crystal	space group	system	functional	remark	result	observed
Na2MgHgF6	No. 146	under uniaxial strain of -0.5% in the [1-100] direction	GGA-PBEsol	-	calculated band gap 2.97 eV	-
SrNiAgSi2	F222	-	AM05	-	density of states within about 0.4 eV of the Fermi level 0.549 states/eV per atom	-
TaN2F4	No. 2	under uniaxial strain of +3% in the [001] direction	rVV10	-	longest distance from N to its first shell of neighbours 1.104 Å; mean transverse strain -0.458 %	-
InScAl2Sb4	No. 82	-	BLYP	-	calculated smallest direct gap 1.021 eV	-
CsRbCaFI3	Imm2	-	PET-MAD-S 1.6 (machine-learned potential)	-	volume 40.0 Å³/atom	-
Pb4SSeTe2	No. 156	using the Hg4SSeTe2 cell parameters	r2SCAN meta-GGA	without LO-TO splitting	highest zone-center phonon 264 cm-1	-
Sc2IrAg	P4/mmm	-	MS2	doubtful: it includes the strain energy of another functional's geometry	formation energy -0.65 eV/atom	-
BaSr2ZrSn2O9	No. 156	-	rigid-ion Morse (force field)	-	volume 13.9 Å³/atom	-
Cd4Zn2Se2Te3S	No. 1	-	GGA-PBEsol	-	lowest optical phonon at the zone centre (negative if imaginary) 33.99 cm⁻¹	-
Sn3InO	No. 221	(001) in-plane biaxial strain of -1%	r2SCAN meta-GGA	-	density of states within about 0.2 eV of the Fermi level 0.394 states/eV per atom; energy relative to the unstrained cell 1.653 meV/atom; mean in-plane stress, positive in tension -1.164 GPa	-
Ca4AsSbO	I4mm	-	MS2	doubtful: it includes the strain energy of another functional's geometry	formation energy -1.74 eV/atom	-
ordered Mg0.75Hg0.25Te	No. 215	external pressure of 6 GPa	HSE06 hybrid DFT	-	volume 30.2 Å³/atom	-
K2CaI2Br2	No. 8	-	SevenNet-l3i5+D3(BJ) (machine-learned potential)	-	volume 36.6 Å³/atom	-
Ba2SrCl6	No. 189	-	PET-OMAD-S+D3(BJ) (machine-learned potential)	-	lowest optical phonon at the zone centre (negative if imaginary) 61.95 cm⁻¹	-
MgIrP	No. 187	-	DFT-LDA	doubtful	mean Fermi velocity 6.024 10⁵ m/s	-
VAu	P4/nmm	-	TM	-	magnetic moment 0.39 μB/atom	-
ScZrP2	No. 123	-	r2SCAN meta-GGA	-	formation energy -1.64 eV/atom	-
PdPtS4Cl4	No. 2	-	r²SCAN+D3(BJ)	-	density 4.582 g/cm³; mean distance to the nearest neighbour 2.217 Å; lattice constant a 5.642 Å; lattice constant b 5.642 Å; lattice constant c 6.934 Å; mean distance from Pt to its 6 nearest neighbours 2.374 Å	-
Mg2Zn3S2Se3	No. 160	-	SOGGA	-	volume 22.3 Å³/atom	-
PdTeSe	P21/c	-	DFT-LDA	doubtful: this method may have relaxed the cell to another structure than the given one	volume 21.0 Å³/atom	-
Au2Sc2SeS3	No. 8	-	HSE06 hybrid DFT	-	formation energy -1.20 eV/atom	-
TiPtZn	No. 99	-	PET-OMat-S (machine-learned potential)	-	elastic constant C44 84.87 GPa; Poisson's ratio (Hill average) 0.293; longitudinal speed of sound in a polycrystal 4.460 km/s; transverse speed of sound in a polycrystal 2.412 km/s; elastic Debye temperature 323.0 K	-
Ti2AlN	No. 194	under uniaxial strain of -1% in the [1-100] direction	HLE17	-	calculated band gap 0.00 eV	unstrained Ti2AlN (MAX phase, P63/mmc): band gap = 0 eV (a metal, no gap)
ZrAg5	No. 65	using the ZrPd5 cell parameters	GGA-PBEsol	-	lowest optical phonon at the zone centre (negative if imaginary) 133.3 cm⁻¹	-